DFT results

Compound; Case; Theory; Closest beryllium–selenium distance, charge state 0 [Å]; Distance of the Be atom from the lattice site, charge 0 [Å]; Closest beryllium–selenium distance, charge state -1 [Å]; Distance of the Be atom from the lattice site, charge -1 [Å]; Closest beryllium–selenium distance, charge state -2 [Å]; Distance of the Be atom from the lattice site, charge -2 [Å]
2H-molybdenum diselenide; Be atom occupying a Mo lattice site; DD-RSH-CAM; 2.15; 0.83; 2.15; 0.78; 2.16; 0.74